DFT results

With DFT (r2SCAN), we obtain for a neutral Hf vacancy in LaHfNO2 in I212121 (30-atom cell) (remark: doubtful) a net spin moment of the cell of 4 μB and a largest spin moment on one atom of 1.010 μB. With hybrid DFT (HSE06), we obtain for TlRuTeO6 in P312, trigonal a density of states within about 0.4 eV of the Fermi level of 0.065 states/eV per atom, a spin polarisation near the Fermi level of -44.98 % and a largest spin moment on one atom of 1.162 μB. With hybrid DFT (HSE06), we obtain for HfTiInN in P-3m1 a density of states within about 0.4 eV of the Fermi level of 0.323 states/eV per atom. Calculations on Ge-site Sb in Hf4GeC2Bi in P-6m2, hexagonal (on 1 of 4 sublattice sites) with PET-MAD-S 1.6 (machine-learned potential) yield a substitution energy of 0.14 eV. Calculations on the (110) surface of MnO2 in I4/m (20.6 Å film) with HISS (remark: not the ground state) yield a net moment of 1.00 μB per atom. Calculations on the (100) surface of Pd2SnP in Pnma (13.8 Å film) with optB86b-vdW yield a work function of 4.47 eV. Calculations on Br substituting for Te in Zr3Te2 in I4/mmm (1 in 10) with DFT (r2SCAN) (remark: doubtful: it includes the strain energy of another functional's geometry) yield a substitution energy of 0.00 eV. With BEEF-vdW, we obtain for neutral interstitial Os in yttrium osmium silicide (YOs2Si2) in I4/mmm, tetragonal (25-atom host supercell) a density of states within about 0.4 eV of the Fermi level of 0.527 states/eV per atom. Calculations on magnesium mercury telluride (MgHg2Te3) in P3m1, trigonal with HSEsol yield a theoretical widest gap near the Fermi level of 0.438 eV and a theoretical gap between filled and empty levels of 0.438 eV. Calculations on Cr3PtAu4 intermetallic in Cmmm, orthorhombic with DFT (r2SCAN) (remark: not the ground state) yield a Poisson's ratio (Hill average) of 0.377, a longitudinal speed of sound in a polycrystal of 3.616 km/s, a transverse speed of sound in a polycrystal of 1.609 km/s and an elastic Debye temperature of 211.8 K. With DFT (PBEsol), we obtain for Mn-site Cr in MnSr2Te2F2 in P-4m2, tetragonal (on 1 of 4 sublattice sites) a net spin moment of the cell of 1 μB and a largest spin moment on one atom of 4.011 μB. Calculations on a (1 0 0)-oriented surface of Ba2PtPd intermetallic in P2_1/m, monoclinic (5.7 Å thin film) with TM (remark: doubtful: it includes the strain energy of another functional's geometry) yield a surface energy of 0.47 J/m². Calculations on cesium silver chloride (Cs2AgCl) in Cmcm, orthorhombic with DFT (PBEsol) (remark: without LO-TO splitting) yield a top optical phonon of 136 cm⁻¹. Calculations on Ta6W5Co intermetallic in Immm, orthorhombic with DFT (r2SCAN) yield a density of 17.41 g/cm³, a mean distance to the nearest neighbour of 2.758 Å, a lattice constant a of 4.531 Å, a lattice constant b of 6.399 Å, a lattice constant c of 13.58 Å and a mean distance from W to its 8 nearest neighbours of 2.774 Å. With hybrid DFT (HSE06), we obtain for the neutral O vacancy (1-fold site) in natisite-type TiNa2GeO5 (36-atom simulation cell, with respect to the elemental phases) a defect formation energy of 5.80 eV. Calculations on a sheet of germanium telluride with r2SCAN+D3(BJ)-ATM (remark: doubtful) yield an ionization potential of 5.55 eV. Calculations on Fe2PdNi intermetallic in I4/mmm, tetragonal with DFT (PBEsol) (remark: without LO-TO splitting) yield a top optical phonon of 273 cm⁻¹. Calculations on Zr substituting for Ti in Hf2Nb2TiC5 in R3m (1 in 4) with DFT (r2SCAN) yield a density of states within about 0.4 eV of the Fermi level of 0.272 states/eV per atom. With M08-HX, we obtain for HgCu2SiS4 in I-42m, tetragonal a theoretical band gap of 4.31 eV. Calculations on Pd-site Au in Ba4PdAg3 intermetallic in Pmm2, orthorhombic (on 1 of 4 sublattice sites) with r2SCAN+D3(BJ)-ATM yield a density of states within about 0.4 eV of the Fermi level of 0.687 states/eV per atom. Calculations on the neutral Y vacancy (site 3 of 3) in LaY5Al4 intermetallic in P4/mmm, tetragonal (40-atom simulation cell, with respect to the elemental phases) with r2SCAN+SOC (remark: doubtful: it includes the strain energy of another functional's geometry) yield a defect formation energy of 1.70 eV. With PET-OMat-S (machine-learned potential), we obtain for Sr-site K in strontium disilicide in R-3m, rhombohedral (on 1 of 8 sublattice sites) a substitution energy of 1.30 eV. With DFT (r2SCAN), we obtain for O-site Se (site 4 of 4) in FeNaSO4F in P-1, triclinic (on 1 of 16 sublattice sites) a substitution energy of 3.67 eV. Calculations on the (100) surface of LaSc2Ga4 in Immm (10.2 Å film) with hybrid DFT (HSE06) (remark: doubtful: it includes the strain energy of another functional's geometry) yield a surface energy of 1.41 J/m².